Formula  Symmetry  Method  Result
VLi2CsO4  I-42m  r²SCAN  density 3.692 g/cm³; mean distance to the nearest neighbour 1.979 Å; lattice constant a 5.563 Å; lattice constant c 7.607 Å; mean distance from the Cs site to its 4 nearest neighbours 2.781 Å
GaHf2B6  P6/mmm  r²SCAN  density 9.299 g/cm³; mean distance to the nearest neighbour 2.018 Å; lattice constant a 5.349 Å; lattice constant c 3.543 Å; mean distance from the Ga site to its 12 nearest neighbours 2.518 Å